DFT results

Compound  Symmetry  Case  Functional  Remark  Result
TiSiC2  P63mc, hexagonal  ε_biax = +3% in the (0001) plane  HSE06  -  theoretical energy band gap 1.89 eV
Re2W2S4TeSe3  Pm, monoclinic  P = 1.5 GPa  PBE+D3(BJ)  -  volume 18.5 Å³/atom
ScInO3  R32  -  MACE-MPA-0 (machine-learned potential)  -  volume 12.6 Å³/atom
GaAl2InPAs3  Pm, monoclinic  ε_biax = +0.5% in the (001) plane  RPBE  doubtful  effective mass of electrons 0.10 m₀